Within PBEsol on HSE06 geometries, a Zn_Si center in 4H-SiC (space group P6₃mc, no. 186) (4H polytype, charge +1, spin 3/2, on the hexagonal site of Si, about C3v symmetry, nucleus: Si with 4 C at 1.87 to 1.89 Å, 1.87 Å from the atom with the most spin, mean of 3 alike) is found to have a ∫(ρ↑ − ρ↓) dV over the atom's Voronoi cell of 0.012 electrons.
A Tcᵢ center in diamond cubic Si (charge -1, spin 1, about Td symmetry, nucleus: Si with 4 Si at 2.31 to 2.38 Å and 1 Tc at 2.46 Å, 2.46 Å from the atom with the most spin, mean of 4 alike) was studied in r2SCAN on HSE06 geometries (remark: sensitive to the k-mesh), where its ∫(ρ↑ − ρ↓) dV over the atom's Voronoi cell equals 0.149 electrons.
Within HSE, N on O's site next to interstitial F in monoclinic HfO2 (space group P21/c) (charge -1, spin 1/2, on the O site with 3 Hf at a mean 2.08 Å, about C1 symmetry, nucleus: Hf with 7 O at 2.05 to 2.31 Å and 1 F at 2.20 Å, 4.19 Å from the atom with the most spin) (remark: this charge is never the stable one) is found to have a ∫(ρ↑ − ρ↓) dV over the atom's Voronoi cell of 0.004 electrons and a d-orbital spin population in the atom's PAW sphere of 0.004 electrons.
Within r2SCAN on HSE06 geometries, a Pt_Si center in β-Si₃N₄ (charge -1, spin 1/2, about C1 symmetry, nucleus: Si with 4 N at 1.65 to 1.75 Å, 3.09 Å from the atom with the most spin) is found to have a ∫(ρ↑ − ρ↓) dV over the atom's Voronoi cell of 0.002 electrons.